[SevenNet-0 (machine-learned potential)] AuGaS2 (R-3m): heat of formation = -0.41 eV/atom
[PBEsol] anti-CdI2-type dititanium oxide, titanium-site arsenic, site fraction 1/18: density of electronic states g(E) within roughly 0.4 eV on either side of the Fermi level = 0.498 states/eV per atom